Simulation summary

1. CsAuCl₃(112)/gallium antimonide (110) stack: r2SCAN+rVV10 with HSE06 band edges ΔE_v (CsAuCl₃ relative to GaSb) -1.22 eV, ΔE_c (CsAuCl₃ relative to GaSb) -0.999 eV
2. zirconium disulfide (0001)/cadmium cyanamide (112̄0) stack: r2SCAN+rVV10 with HSE06 band edges ΔE_v (ZrS₂ relative to CdCN₂) -0.676 eV, ΔE_c (ZrS₂ relative to CdCN₂) -2.60 eV
3. Cmc21 K2Se3(100) on Fd-3m Si(110), fit 3: r2SCAN+rVV10 with HSE06 band edges ΔE_v (K₂Se₃ relative to Si) 0.189 eV, ΔE_c (K₂Se₃ relative to Si) 0.557 eV
4. lutetium stannate (110)/Sr₂SnS₄(100) stack: r2SCAN+rVV10 with HSE06 band edges ΔE_v (Lu₂Sn₂O₇ relative to Sr₂SnS₄) -1.90 eV, ΔE_c (Lu₂Sn₂O₇ relative to Sr₂SnS₄) -1.04 eV
5. SnSb₂Te₄(0001)/cadmium fluoride (111) stack: r2SCAN+rVV10 with HSE06 band edges ΔE_v (SnSb₂Te₄ relative to CdF₂) 4.27 eV, ΔE_c (SnSb₂Te₄ relative to CdF₂) -0.737 eV
6. AlGaAs₂(100) [zincblende (110)]/copper aluminum diselenide (110) stack: r2SCAN+rVV10 with HSE06 band edges ΔE_v (AlGaAs₂ relative to CuAlSe₂) 0.603 eV, ΔE_c (AlGaAs₂ relative to CuAlSe₂) 0.0436 eV
7. lutetium titanate (110)/gallium arsenide (110) stack: r2SCAN+rVV10 with HSE06 band edges ΔE_v (Lu₂Ti₂O₇ relative to GaAs) -3.60 eV, ΔE_c (Lu₂Ti₂O₇ relative to GaAs) -0.629 eV
8. hexagonal boron nitride (0001)/hexagonal cadmium sulfide (101̄0) stack, fit 2: r2SCAN+rVV10 with HSE06 band edges ΔE_v (BN relative to CdS) -0.101 eV, ΔE_c (BN relative to CdS) 3.22 eV
9. scandium oxysulfide (0001)/NaScO₂(101̄4) stack, fit 2: r2SCAN+rVV10 with HSE06 band edges ΔE_v (Sc₂O₂S relative to NaScO₂) 1.56 eV, ΔE_c (Sc₂O₂S relative to NaScO₂) -0.987 eV
10. Fm-3m LiF(100) on F-43m InP(110): r2SCAN+rVV10 with HSE06 band edges ΔE_v (LiF relative to InP) -5.00 eV, ΔE_c (LiF relative to InP) 5.46 eV
11. C2/c Li3TaO4(001) on Fm-3m MgO(100): r2SCAN+rVV10 with HSE06 band edges ΔE_v (Li₃TaO₄ relative to MgO) -0.532 eV, ΔE_c (Li₃TaO₄ relative to MgO) -1.07 eV
12. copper(I) sulfide (101)/orthorhombic perovskite barium titanate (100) stack: r2SCAN+rVV10 with HSE06 band edges ΔE_v (Cu₂S relative to BaTiO₃) 0.588 eV, ΔE_c (Cu₂S relative to BaTiO₃) -1.61 eV
13. silver indium sulfide (110)/tetragonal barium titanate (110) stack: r2SCAN+rVV10 with HSE06 band edges ΔE_v (AgInS₂ relative to BaTiO₃) 1.79 eV, ΔE_c (AgInS₂ relative to BaTiO₃) -0.0439 eV
14. t-ZrO₂(001)/tellurium(101̄0) stack: r2SCAN+rVV10 with HSE06 band edges ΔE_v (ZrO₂ relative to Te) -3.48 eV, ΔE_c (ZrO₂ relative to Te) 1.80 eV
15. CsS(101)/barium stannate (110) stack: r2SCAN+rVV10 with HSE06 band edges ΔE_v (CsS relative to BaSnO₃) 1.39 eV, ΔE_c (CsS relative to BaSnO₃) 1.51 eV
16. R-3m RbLaO2(0001) on P63/mmc MoSe2(0001): r2SCAN+rVV10 with HSE06 band edges ΔE_v (RbLaO₂ relative to MoSe₂) 0.395 eV, ΔE_c (RbLaO₂ relative to MoSe₂) 3.74 eV
17. trigonal silica(011̄1)/sodium bromide (110) stack: r2SCAN+rVV10 with HSE06 band edges ΔE_v (SiO₂ relative to NaBr) -1.64 eV, ΔE_c (SiO₂ relative to NaBr) 0.884 eV
18. C2/m Ga2O3(100) on Fm-3m NiO(100): r2SCAN+rVV10 with HSE06 band edges ΔE_v (Ga₂O₃ relative to NiO) -1.71 eV, ΔE_c (Ga₂O₃ relative to NiO) -2.17 eV
19. scandium oxide (100)/tin dioxide (100) stack: r2SCAN+rVV10 with HSE06 band edges ΔE_v (Sc₂O₃ relative to SnO₂) 0.924 eV, ΔE_c (Sc₂O₃ relative to SnO₂) 3.76 eV
20. P31c Si3N4(10-10) on P213 ZrOS(110): r2SCAN+rVV10 with HSE06 band edges ΔE_v (Si₃N₄ relative to ZrOS) -0.0107 eV, ΔE_c (Si₃N₄ relative to ZrOS) 2.65 eV
21. Sr₄P₂O(001)/barium selenide (100) stack, fit 2: r2SCAN+rVV10 with HSE06 band edges ΔE_v (Sr₄P₂O relative to BaSe) 1.44 eV, ΔE_c (Sr₄P₂O relative to BaSe) 0.681 eV
22. I-43m Li3NbO4(100) on I41/amd BaCu2O2(001): r2SCAN+rVV10 with HSE06 band edges ΔE_v (Li₃NbO₄ relative to BaCu₂O₂) -2.15 eV, ΔE_c (Li₃NbO₄ relative to BaCu₂O₂) 0.746 eV
23. R3m GeTe(11-20) on F-43m NbFeSb(110), fit 2: r2SCAN+rVV10 with HSE06 band edges ΔE_v (GeTe relative to NbFeSb) 0.640 eV, ΔE_c (GeTe relative to NbFeSb) 0.0891 eV
24. aluminum nitride (101̄0)/MgAl₂C₂(101̄1) stack: r2SCAN+rVV10 with HSE06 band edges ΔE_v (AlN relative to MgAl₂C₂) -2.77 eV, ΔE_c (AlN relative to MgAl₂C₂) 0.345 eV